First-principles data

Within PBEsol+D3(BJ), a neutral missing Cd atom (site 1 of 3) in Cd3Zn3S5Se (#156) (36-atom cell, from the pure elements) (remark: doubtful: it includes the strain energy of another functional's geometry) is found to have a formation energy of 3.92 eV.

A neutral missing O atom (next to 5 Mg and 1 Zn) in Mg2ZnO3 (#11) (24-atom cell, from the pure elements) was studied in PBEsol+D3(BJ) (remark: doubtful: it includes the strain energy of another functional's geometry), where its formation energy equals 6.56 eV.

A neutral Li interstitial in wurtzite ZnS (P63mc) (36-atom cell, Zn-rich) was studied in DFT-PBE (remark: doubtful: it includes the strain energy of another functional's geometry), where its formation energy equals 1.38 eV.

Within DFT-PBEsol, neutral H in an interstitial position in InGa3N4 (#156) (32-atom cell, from the pure elements) is found to have a formation energy of 1.41 eV.

Within SevenNet-0 (machine-learned potential), a neutral missing Te atom (site 3 of 6) in HgZnTe2 (#156) (36-atom cell, from the pure elements) is found to have a formation energy of 1.35 eV.

Within SCC-DFTB (tight binding), a neutral monovacancy in metallic silver (27-atom cell, from the pure elements) is found to have a formation energy of 1.18 eV. Experimentally, Ag (Fm-3m) has a vacancy formation energy of 1.1 eV (monovacancy).

Neutral antisite Pb on the S sublattice in SnPbSSe (#160) (28-atom cell, from the pure elements) was studied in DFT (LDA) (remark: doubtful: it includes the strain energy of another functional's geometry), where its formation energy equals 2.79 eV.

A neutral missing Te atom in BeGeCTe (#24) (under +3% of biaxial strain in the (010) plane (on the ordered crystal's own axes), 32-atom cell, from the pure elements) was studied in DFT-PBE (remark: doubtful: it includes the strain energy of another functional's geometry), where its formation energy equals -0.23 eV.

Within vdW-DF, a neutral O vacancy (next to 1 Ge and 2 Ti) in TiGeO4 (Cmmm) (24-atom cell, from the pure elements) (remark: doubtful: it includes the strain energy of another functional's geometry) is found to have a formation energy of 3.81 eV.

A neutral missing Mg atom in rock-salt magnesium monosulfide (54-atom cell, Mg-rich) was studied in PET-OMat-S (machine-learned potential), where its formation energy equals 3.84 eV.

A neutral Nb interstitial in NbP (I41md) (36-atom cell, P-rich) was studied in r2SCAN+SOC (remark: doubtful: it includes the strain energy of another functional's geometry), where its formation energy equals 8.38 eV.

Within PW91, a neutral Li vacancy (4-fold site) in Li4ZnCd3As4 (P-43m) (24-atom cell, from the pure elements) (remark: doubtful: it includes the strain energy of another functional's geometry) is found to have a formation energy of 1.66 eV.

Within DFT-r2SCAN, a neutral missing C atom in Hf4CN3 (#65) (32-atom cell, from the pure elements) is found to have a formation energy of 2.67 eV.

Neutral antisite Sb on the Ta sublattice in TaRuSb (#216) (24-atom cell, from the pure elements) was studied in DFT-PBE (remark: doubtful: it includes the strain energy of another functional's geometry), where its formation energy equals 1.59 eV.

Within DFT-r2SCAN, a neutral N vacancy (site 5 of 6) in ZnAl6SiN8 (Pm) (32-atom cell, from the pure elements) is found to have a formation energy of 6.43 eV.

A neutral S vacancy (next to 3 Mo) in TiMoS4 (P-6m2) (24-atom cell, from the pure elements) was studied in r2SCAN+rVV10 (remark: doubtful: it includes the strain energy of another functional's geometry), where its formation energy equals 3.53 eV.

Within DFT-PBEsol, neutral antisite Te on the Ga sublattice in a sheet of gallium monotelluride (36-atom cell, Ga-rich) is found to have a formation energy of 2.70 eV.

Within DFT-PBE, a neutral missing Sb atom in rosiaite (lead metaantimonate) (27-atom cell, from the pure elements) (remark: doubtful) is found to have a formation energy of 11.72 eV.

A neutral missing S atom (site 3 of 3) in Cd6ZnS7 (#146) (28-atom cell, from the pure elements) was studied in DFT-PBEsol, where its formation energy equals 2.71 eV.

A neutral C vacancy (next to 4 W) in WSiC2 (P3m1) (32-atom cell, from the pure elements) was studied in DFT-r2SCAN, where its formation energy equals 0.03 eV.

Within SevenNet-l3i5 (machine-learned potential), a neutral missing O atom (next to 2 Ge and 1 Sn) in SnGeO4 (#30) (24-atom cell, from the pure elements) is found to have a formation energy of 3.92 eV.

Within SevenNet-l3i5+D3(BJ) (machine-learned potential), a neutral W-on-Mo antisite (site 2 of 3) in WMo3S8 (Pmm2) (24-atom cell, from the pure elements) is found to have a formation energy of 0.09 eV.

Neutral O in an interstitial position in BaFe2Al9 (#191) (24-atom cell, from the pure elements) was studied in DFT-r2SCAN (remark: doubtful), where its formation energy equals -1.41 eV.

Within DFT-PBE, a neutral missing O atom (4-fold site) in hexagonal lanthanum sesquioxide (#164) (under +1.5% of biaxial strain in the (0001) plane, 30-atom cell, La-rich) (remark: doubtful: it includes the strain energy of another functional's geometry) is found to have a formation energy of 0.83 eV.

Within PBE+D3, a neutral missing Se atom (site 2 of 3) in Mg2Zn4Se3Te3 (#156) (36-atom cell, from the pure elements) (remark: doubtful: it includes the strain energy of another functional's geometry) is found to have a formation energy of 3.39 eV.

A neutral Si vacancy in α-cristobalite SiO2 (P41212) (24-atom cell, O-rich) was studied in DFT-PBE (remark: doubtful: it includes the strain energy of another functional's geometry), where its formation energy equals 7.12 eV.

A neutral missing Ge atom in Ti2SiGe (#47) (32-atom cell, from the pure elements) was studied in PET-OMat-S (machine-learned potential), where its formation energy equals 2.01 eV.

Within DFT-PBEsol, neutral H in an interstitial position in MoIr3 (#221) (32-atom cell, Ir-rich) is found to have a formation energy of 0.68 eV.

Within PBEsol+D3(BJ), a neutral missing N atom in InAlN2 (#122) (32-atom cell, from the pure elements) (remark: doubtful: it includes the strain energy of another functional's geometry) is found to have a formation energy of 3.88 eV.

Within MACE-MPA-0+D3(BJ) (machine-learned potential), a neutral missing O atom (site 1 of 2) in magnesium antimonate (#136) (36-atom cell, from the pure elements) is found to have a formation energy of 4.10 eV.

Within DFT-r2SCAN, a neutral B vacancy (site 3 of 3) in GaB5As6 (Pmm2) (24-atom cell, from the pure elements) is found to have a formation energy of 2.33 eV.

Within DFT-PBE, neutral Li in an interstitial position in MgHgF4 (#65) (under -0.8% of biaxial strain in the (100) plane ({110} on the underlying tetragonal axes), 24-atom cell, from the pure elements) is found to have a formation energy of -2.77 eV.